rev-vdW-DF2 gives the band of the antisymmetric deformation of CH3 bonded to Si (2 modes per cell) at the reacting site after the step SiH3CH3(g) → SiH2CH3* + H* (at neighbouring atoms of two dimers in one row (bare Si and bare Ge)) on silicon (001) (clean, 2x1 reconstruction) (A_cell = 2.4 nm²) (remark: not checked against measurements; the product may have lower forms) an out-of-plane IR intensity per cell of 0.1 km/mol.
r²SCAN on PBEsol geometries gives C atoms randomly occupying interstitial sites in CoSi2 (Fm-3m) (2.9 per 100 lattice sites, begun near sites of Co, with those atoms pushed between the sites instead) a N(E_F) of 0.23 states/(eV atom).
r²SCAN gives an O atom (bonded to 1 In and 2 Ga; to 2 In and 2 Ga without the defect; 2.78 Å from the defect) at an O vacancy with one H 3.3 Å away (charge -1; as H on metal; the missing O was bonded to 1 In and 2 Ga; the metals nearest to the vacant site are In at 1.5 Å, Ga at 1.7 Å, Ga at 2.7 Å, Ga at 3.5 Å and In at 3.7 Å) in amorphous indium gallium oxide with an atomic In:Ga ratio of 1:1 (remark: such values missed their lab check; a learned potential made the glass; metals trap two of the electrons, and in HSE06 such forms are almost never as stable as charge +1) a NQCC C_Q for ¹⁷O of 6.14 MHz and a quadrupole asymmetry parameter η of 0.08.
DD-PBE0 on HSE06 geometries predicts that a Si-on-Ga substitution next to an O-on-As substitution in zinc-blende GaAs (F-43m) (charge +1, spin 1/2, about C1 symmetry, nucleus: Si with 1 O at 1.62 Å and 3 As at 2.38 to 2.48 Å, part of the defect, 3.96 Å from the atom with the most spin) (remark: this charge is never the stable one; rough, as it's sensitive to the k-mesh; the isotropic part lacks core polarization) has an A_iso(²⁹Si) of -0.47 MHz and an axial component b of the ²⁹Si hyperfine tensor (A∥ = a + 2b) of -1.87 MHz.
LAK ΔSCF on r²SCAN geometries gives an In atom (neighbours O at 2.06, 2.08, 2.10, 2.19 and 2.20 Å; nearest metal Ga at 3.24 Å; 2.18 Å from the defect) at an O vacancy (charge +2; the missing O was bonded to 4 In; nearest metals In at 2.2 Å, In at 2.4 Å, In at 2.7 Å, In at 2.7 Å and In at 3.3 Å) in amorphous In-Ga oxide (In:Ga = 3:1) (remark: not checked against measurements; a learned potential made the glass; includes a lasting rearrangement of the glass; without the cell's charged background, about 0.2 eV higher per unit of positive charge) a ΔBE(In 3d) relative to the In mean in the defect-free film of 0.44 eV.
HSE06 on r²SCAN geometries predicts that one impact of a neutral 25 eV Kr atom on m-HfO2(-111) fluorinated to 18.3 F atoms/nm² (polar angle 0°, aim 0.1 Å from highest Hf, trajectory clearing F at 1.8 Å above the top by 0.54 Å and Hf at the top by 0.10 Å, T_slab = 0 K, at F_max on the projectile) (remark: not checked against measurements; one trajectory, not a mean) has a potential energy referenced to the undisturbed surface and a distant projectile of 6.54 eV.
PBEsol gives Re_6/θ-TaN(0001) with 1 ML NH occupying the next N sites (remark: an idealized termination; the same calculation in r2SCAN+rVV10 missed its lab check; reactions weren't searched for, so a lower one may exist) a relative energy of the surface-bond-cleaving geometry versus the lowest-lying intact geometry of -2.36 eV.
binary-encounter-Bethe (BEB) theory on G0W0 levels//ωB97X-D3(BJ) predicts that gaseous SnCl(NH2)2 (name: diamidochlorotin) (remark: not checked against measurements) has a Maxwellian-averaged ionization rate coefficient at an electron temperature of 2 eV of 5e-16 m³/s, a Maxwellian-averaged ionization rate coefficient at an electron temperature of 3 eV of 3.6e-15 m³/s, a Maxwellian-averaged ionization rate coefficient at an electron temperature of 5 eV of 2.2e-14 m³/s and a Maxwellian-averaged ionization rate coefficient at an electron temperature of 10 eV of 1e-13 m³/s.
ωB97M-V//ωB97X-D3(BJ) predicts that gaseous BMe(hfac) (name: (hexafluoroacetylacetonato)(methyl)boron) (remark: not checked against measurements) has an adiabatic electron affinity of 1.78 eV.
HSE06 gives Au on Ge's site in rutile GeO2 (P42/mnm) (charge 0, spin 1/2, about C2h symmetry, nucleus: Au with 6 O at 1.96 to 2.10 Å, part of the defect and with the most spin) (remark: transition-metal guests' couplings missed their lab check; the orbital term is left out, and may be large) a ¹⁹⁷Au principal hyperfine coupling constant of smallest magnitude of -80.0 MHz, an intermediate-magnitude principal value of the ¹⁹⁷Au hyperfine tensor of -128 MHz, an A(¹⁹⁷Au) principal value (largest in magnitude) of -152 MHz and a core-polarization contribution to the isotropic ¹⁹⁷Au hyperfine coupling of -83.0 MHz.
HSE06 ΔSCF gives an Al atom (bonded to 5 O at 1.82 to 1.92 Å; 1.9 Å from the defect's centre; 4.9 Å into the amorphous Al2O3 from the interface) at an O vacancy (charge +2; 4.3 Å into the amorphous Al2O3 from the interface) in a stack of Al2O3/Si(001) interface (remark: atoms' shifts narrowly missed their lab check; one small model of the interface; includes a wider rearrangement of the stack; an unsure alignment; the frozen core made Al's shifts 12% off in test molecules) an Al 2p core-level shift (CLS) referenced to the same atom in the defect-free cell of 0.94 eV.
r²SCAN predicts that Rh (Fm-3m) (compressive loading in the [110] direction, uniaxial stress state) (remark: past the first instability in r2SCAN) has a length of the most stretched Rh–Rh bond at 19% compressive strain of 2.889 Å, a length of the most stretched Rh–Rh bond at 20% compressive strain of 2.916 Å and a length of the most stretched Rh–Rh bond at 22% compressive strain of 2.961 Å.